Computed values

[r²SCAN on HSE06 geometries] wurtzite AlN in P63mc, interstitial H next to interstitial N, charge +1, spin 1/2, about C1 symmetry, nucleus: Al with 4 N at 1.84 to 1.93 Å, 2.73 Å from the atom with the most spin: ²⁷Al quadrupolar coupling constant = 14.4 MHz, ∫(ρ↑ − ρ↓) dV over the atom's Voronoi cell = 0.020 electrons
[HSE06 hybrid DFT] alpha-Al2O3 in R-3c, Ge on Al's site next to a vacancy of O, charge 0, spin 1/2, about C1 symmetry, nucleus: Al with 5 O at 1.82 to 1.98 Å, 3.18 Å from the atom with the most spin: ²⁷Al quadrupolar coupling constant = 3.90 MHz, quadrupole asymmetry parameter = 0.19, ∫(ρ↑ − ρ↓) dV over the atom's Voronoi cell = 0.107 electrons, spin-up minus spin-down s occupation in the atom's PAW sphere = 0.011 electrons, p-orbital spin population in the atom's PAW sphere = 0.018 electrons, d-orbital spin population in the atom's PAW sphere = 0.008 electrons